Computed values

Within HSE06@PBE, c-silicon(001) surface (5.4 Å thick hydrogen-passivated film) is found to have an ionization energy of 5.78 eV.

Within PW91, BaSbBr(010) surface (Fdd2) (12.8 Å thin film) is found to have an ionization energy of 3.35 eV.

Within HSE06@PBE, the (11-20) surface of MgCd2ZnS4 (P3m1) (6.0 Å film) is found to have an ionization energy of 6.79 eV.

Within PBE0@PBE, BaGa2As2(010) surface (P21/c) (20.2 Å thin film) is found to have an ionization energy of 4.85 eV.

Cd2ZnSeTe2(010) surface (Imm2) (10.9 Å thin film) was studied in PBEsol, where its ionization energy equals 5.13 eV.

When In2O3 (Ia-3) is measured, the ionisation energy is 8.15 eV. The (0001) surface of corundum-type In2O3 (R-3c) (4.8 Å film) was studied in r2SCAN+D4, where its ionization energy equals 5.65 eV.

A sheet of CaBiS2F was studied in r2SCAN+D3(BJ), where its ionization energy equals 5.04 eV.

MgHg2S2Se(11-20) surface (P3m1) (4.3 Å thin film) was studied in HSE06@PBE, where its ionization energy equals 6.62 eV.

zinc tin nitride(11-20) surface (P3m1) (6.8 Å thin film) was studied in LDA, where its ionization energy equals 5.55 eV.

A sheet of Sb2OS2 (P4/nmm) (2 layers) was studied in revPBE+D3(BJ), where its ionization energy equals 4.42 eV.

Within PW91, the (11-20) surface of Pb5SSe2Te2 (R3m) (4.4 Å film) is found to have an ionization energy of 4.70 eV.

When SiO2 (amorphous) is measured, the ionisation energy is 9.4 eV. Within LDA, alpha-cristobalite silica(001) surface (12.4 Å thin film) is found to have an ionization energy of 8.36 eV.